Simulation summary

| formula | case | theory | remark | result |
|---|---|---|---|---|
| amorphous SiO2 with 4.1 OH groups/nm² | Hf atom (in C16H41HfN4; bonded to 4 N, and to O of the surface) of reacted Hf(NEt2)4 (turned into C16H41HfN4 (with H from the slab, on O)), areal coverage of 0.34 per square nanometer | HSE06 ΔSCF on r2SCAN+rVV10 geometries | not checked against measurements; one small patch, and a learned potential made the glass; the surface is metastable, as it has a lower form; other products may be lower; less sure for a transition metal in a compound | core-level Hf 4f7/2 binding-energy shift (relative to Hf bonded to 4 N in gaseous Hf(NEt2)4) 0.58 eV |
| hydroxylated (-111) face of monoclinic-phase HfO2 bearing 2.3 terminal and 2.3 bridging OH groups per square nanometer | surface Hf atom (bonded to 6 O, and to N of the adsorbate; 1.6 Å below the adsorbate-free surface's top heavy atom) beside the adsorbed product of the step (O)2Hf(NMe2)2* + H2O → (O)2Hf(NMe2)(OH)* + HNMe2 (earlier: Hf(NMe2)4 binds at O-H and loses NMe2 as HNMe2, then the grafted group loses NMe2 as HNMe2 to another O-H), areal coverage of 0.76 per square nanometer | HSE06 ΔSCF on r2SCAN+rVV10 geometries | its lab check passed, but had no case like this; the product may have lower forms; less sure for a transition metal in a compound | XPS chemical shift of Hf 4f7/2 from the substrate component 0.09 eV |